Computed values

RhCp(CO)2 adsorbed on Rh(111) precovered with 1.9 (Cp) per nm², periodic surface cell of 1.57 square nanometres
functional: rev-vdW-DF2
shortest bond between an Rh atom of the adsorbate and an Rh atom of the surface: 2.68 angstrom
shortest C-Rh distance (adsorbate C, surface Rh): 1.92 angstrom
maximum Rh–C bond distance in the adsorbate: 2.35 angstrom
longest C-C bond length in the adsorbate: 1.44 angstrom
adsorbate C–O bond length: 1.19 angstrom